First-principles data

PBEsol run on Rb2ZnCl4 (space group I4/mmm) finished: enthalpy of formation = -1.67 eV per atom
SevenNet-0 (machine-learned potential) run on La3Sb2Te (space group #164) finished: lowest Γ-point phonon frequency excluding acoustic modes (imaginary reported as negative) = 59.04 cm-1
PBEsol+D3 run on Ba2MgF6 (space group #139), (001) biaxial strain, ε_∥ = +1.5%, ε_⊥ = 0 finished: calculated min. direct gap = 6.751 eV
r2SCAN run on AgPtCu (space group #129) finished: density = 13.90 g/cc, average nearest-neighbor distance ⟨d_NN⟩ = 2.633 Å, lattice constant a = 2.850 Å, unit-cell edge length c = 10.78 Å, average nearest-neighbor distance at the 12-coordinate Ag site = 2.867 Å